{"compound": "cubic barium stannate", "space_group": "No. 221", "system": "Sn monovacancy", "method": "HSE06 hybrid DFT", "transition level (+4/+3) above E_v [eV]": 0.31, "transition level (+4/+3) below E_c [eV]": 2.20, "transition level (+1/-1) above E_v [eV]": 1.40, "transition level (+1/-1) below E_c [eV]": 1.11, "transition level (-1/-4) above E_v [eV]": 1.55, "transition level (-1/-4) below E_c [eV]": 0.96}